compound & symmetry & system & method & remark & result \\
\hline
orthorhombic hafnium cobalt nickel germanide HfCo$_5$NiGe$_6$ & Cmm2, orthorhombic & under 5 GPa & DFT (r2SCAN) & - & maximum distance from Hf to its first-shell neighbors 3.153 Å \\
HfTi3Si8 & C222 & -1% biaxial strain in the (001) plane & DFT (PBEsol) & - & maximum distance from Hf to its first-shell neighbors 2.803 Å; lattice strain perpendicular to the (001) planes 0.409 % \\
orthorhombic hafnium zirconium niobium oxide Hf$_2$ZrNbO$_8$ & Pmm2, orthorhombic & (010) in-plane biaxial strain of -1.2% & DFT-LDA & - & maximum distance from Hf to its first-shell neighbors 2.301 Å; lattice strain perpendicular to the (010) planes 0.942 % \\
monoclinic HfO2 & P21/c & -2% uniaxial strain along [001] & DFT (PBEsol) & - & maximum distance from Hf to its first-shell neighbors 2.199 Å; average transverse strain 0.382 % \\
monoclinic hafnium tungsten zirconium silicide HfWZr$_2$Si$_4$ & Pm, monoclinic & under uniaxial strain of -1% in the [010] direction & DFT (PBEsol) & - & maximum distance from Hf to its first-shell neighbors 2.861 Å; average transverse strain 0.344 % \\
Hf3TiB4 & Cmmm & at 3 GPa & DFT (PBEsol) & - & maximum distance from Hf to its first-shell neighbors 2.418 Å; ΔV/V -1.601 % \\
orthorhombic Hf$_4$CN$_2$ & Cmme, orthorhombic & under 5 GPa & DFT (r2SCAN) & - & maximum distance from Hf to its first-shell neighbors 2.270 Å; ΔV/V -2.040 % \\
CaPbHf2O6 & Amm2 & - & DFT (r2SCAN) & - & maximum distance from Hf to its first-shell neighbors 2.194 Å \\
monoclinic hafnium tin oxide HfSn$_3$O$_8$ & P2/m, monoclinic & (001) in-plane biaxial strain of +2.4% & DFT (PBEsol) & - & maximum distance from Hf to its first-shell neighbors 2.090 Å; lattice strain perpendicular to the (001) planes -3.092 % \\
Cs2HfS3 & P21/m & -0.75% uniaxial strain along [001] & DFT (PBEsol) & - & maximum distance from Hf to its first-shell neighbors 2.701 Å; average transverse strain 0.196 % \\
monoclinic zirconium hafnium nitride Zr$_4$Hf$_3$N$_7$ & C2/m, monoclinic & (001) in-plane biaxial strain of +1% & DFT (r2SCAN) & - & maximum distance from Hf to its first-shell neighbors 2.284 Å; lattice strain perpendicular to the (001) planes -0.720 % \\
monoclinic hafnium tantalum titanium nitride Hf$_3$TaTi$_2$N$_6$ & C2/m, monoclinic & (001) in-plane biaxial strain of -3% & DFT (r2SCAN) & - & maximum distance from Hf to its first-shell neighbors 2.226 Å; lattice strain perpendicular to the (001) planes 2.268 % \\
orthorhombic HZO & Cmmm, orthorhombic & (001) in-plane biaxial strain of +1.5% & DFT (PBEsol) & - & maximum distance from Hf to its first-shell neighbors 2.103 Å; lattice strain perpendicular to the (001) planes -0.918 % \\
orthorhombic hafnium niobium titanium silicide HfNbTi$_2$Si$_4$ & Pmmm, orthorhombic & under 5 GPa & DFT (PBEsol) & - & maximum distance from Hf to its first-shell neighbors 2.876 Å; ΔV/V -3.317 % \\
HfZrSe2Te2 & Pm & -1.6% uniaxial strain along [001] & PBE+D3(BJ) & - & maximum distance from Hf to its first-shell neighbors 2.886 Å; average transverse strain 0.286 % \\
orthorhombic hafnium zirconium titanium silicide HfZr$_2$TiSi$_4$ & Pmm2, orthorhombic & under 12 GPa & DFT (r2SCAN) & - & maximum distance from Hf to its first-shell neighbors 2.907 Å; ΔV/V -9.608 % \\
monoclinic ZrHf$_2$Se$_3$Te$_3$ & Cm, monoclinic & under uniaxial strain of +2% in the [010] direction & PBE+D3(BJ) & - & maximum distance from Hf to its first-shell neighbors 2.895 Å; average transverse strain -0.428 % \\
monoclinic hafnium tantalum carbide HfTa$_2$C$_3$ & C2/m, monoclinic & under uniaxial strain of +1.5% in the [010] direction & DFT (PBE) & - & maximum distance from Hf to its first-shell neighbors 2.304 Å; average transverse strain -0.339 % \\
orthorhombic hafnium zirconium oxide HfZr$_2$O$_6$ & Immm, orthorhombic & under 7.5 GPa & DFT-LDA & - & maximum distance from Hf to its first-shell neighbors 2.147 Å; ΔV/V -2.538 % \\
monoclinic TiHf$_2$GeSi$_4$ & Pm, monoclinic & under uniaxial strain of -1.2% in the [010] direction & DFT (PBE) & - & maximum distance from Hf to its first-shell neighbors 3.107 Å; average transverse strain 0.390 % \\
Hf4Zr3Sn & Pmm2 & -0.5% uniaxial strain along [010] & DFT (PBEsol) & - & maximum distance from Hf to its first-shell neighbors 3.199 Å; average transverse strain 0.152 % \\
monoclinic copper cadmium hafnium oxide Cu$_2$CdHfO$_4$ & C2/m, monoclinic & (001) in-plane biaxial strain of +3% & DFT (PBE) & - & maximum distance from Hf to its first-shell neighbors 2.160 Å; lattice strain perpendicular to the (001) planes -3.760 % \\
monoclinic hafnium titanium selenide HfTiSe$_4$ & C2/m, monoclinic & (001) in-plane biaxial strain of -0.75% & PBE+D3(BJ) & - & maximum distance from Hf to its first-shell neighbors 2.642 Å; lattice strain perpendicular to the (001) planes 0.529 % \\
orthorhombic hafnium tungsten oxide HfWO$_5$ & Pmn2$_1$, orthorhombic & - & DFT (PBEsol) & - & maximum distance from Hf to its first-shell neighbors 2.111 Å \\
orthorhombic hafnium zirconium oxide Hf$_3$ZrO$_8$ & Pmm2, orthorhombic & under 2 GPa & DFT (PBEsol) & - & maximum distance from Hf to its first-shell neighbors 2.064 Å; ΔV/V -1.004 % \\
monoclinic tetratantalum hafnium pentacarbide & C2/m, monoclinic & under uniaxial strain of -1.6% in the [010] direction & DFT (PBEsol) & - & maximum distance from Hf to its first-shell neighbors 2.261 Å; average transverse strain 0.387 % \\
orthorhombic hafnium titanium nitride Hf$_2$Ti$_3$N$_5$ & Immm, orthorhombic & - & DFT (PBEsol) & - & maximum distance from Hf to its first-shell neighbors 2.239 Å \\
monoclinic hafnium zirconium titanium oxide HfZrTi$_2$O$_8$ & C2/m, monoclinic & (100) in-plane biaxial strain of +0.5% & DFT (r2SCAN) & - & maximum distance from Hf to its first-shell neighbors 2.091 Å; lattice strain perpendicular to the (100) planes -0.621 % \\
monoclinic hafnium zirconium sulfide HfZrS$_4$ & P2/m, monoclinic & (100) in-plane biaxial strain of +2% & PBE+D3(BJ) & - & maximum distance from Hf to its first-shell neighbors 2.557 Å; lattice strain perpendicular to the (100) planes -0.816 % \\
orthorhombic VHf$_2$CN$_2$ & Imm2, orthorhombic & - & DFT (r2SCAN) & not the ground state; doubtful & maximum distance from Hf to its first-shell neighbors 2.244 Å \\
orthorhombic tin hafnium fluoride Sn$_3$HfF$_{10}$ & Pmmm, orthorhombic & - & DFT (PBE) & - & maximum distance from Hf to its first-shell neighbors 2.203 Å \\
orthorhombic hafnium zirconium oxide HfZr$_3$O$_8$ & Amm2, orthorhombic & under uniaxial strain of +1.5% in the [100] direction & DFT (PBEsol) & - & maximum distance from Hf to its first-shell neighbors 2.074 Å; average transverse strain -0.493 % \\